Calculated properties

[r2SCAN+rVV10] bare Ge(100) with asymmetric dimers in a p(2×2) arrangement, reaction ZrCp(NMe2)3 → Zr(C5H5)(NMe2)2* + NMe2* (dissociative adsorption), lateral cell area of 1.28 nm² (remark: this method missed its lab check on barriers; a higher saddle may lie on the way; the saddle covers only a later part of the step; the saddle covers only part of the step): reverse barrier height E_b,rev = 0.24 eV